First-principles data

The (110) facet of CaBiS2Br in C2/m (7.7 Å film) was studied in HSE12s, where its E_vac − E_CBM equals 3.71 eV.
Within hybrid DFT (HSE06), the (11-20) surface of BaGaSnH in P3m1 (4.5 Å film) is found to have an E_vac − E_CBM of 3.08 eV.